| Formula | Space group | Functional | Result |
|---|---|---|---|
| Ba2CaO2I2 | I4/mmm | r2SCAN+rVV10 | atomic volume 27 Å³ per atom |
| CaIPo | P4/nmm | r2SCAN+rVV10 | atomic volume 34 Å³ per atom |
| AsF6Sb | Pm | HSE06 | theoretical electronic band gap 6.2 eV |
| Ba2Mg2S3Se | Cm | HSE06 | theoretical minimum vertical gap between the valence and conduction bands 3.37 eV |
| Ba2Ni3 | P-3m1 | r2SCAN, from the Fermi surface | average plasma frequency ωp 2.70 eV |
| CaAl2Ge2 | P-3m1 | r2SCAN | density ρ 3.69 g/cm³; cohesive energy Ec 3.89 eV per atom; DOS at the Fermi level 0.054 per eV per atom |
| GeLaRhSi | Cmcm | PBEsol | logarithmically averaged phonon energy ħω_log 12.7 meV; clean-limit London penetration depth 55 nm; clean-limit coherence length 185 nm; relative spread of the superconducting gap Δk across the Fermi surface 29 %; product λ⟨ω²⟩ of EPC constant and mean square phonon frequency 192 meV² |
| CaH3LiPd | P63/m | r2SCAN | E_form -0.5 eV per atom |